First-principles data

Compound & Space group & System & Functional & avg. NN distance r$_{NN}$ [Å] & Distance between the top and bottom atomic planes of the slab [Å] & Minimum distance between any two atoms [Å] \\
\hline
orthorhombic Mg$_{2}$CaS$_{3}$ (010) & Immm & 8.1 Å slab & HSE & 2.611 & 5.600 & 2.537 \\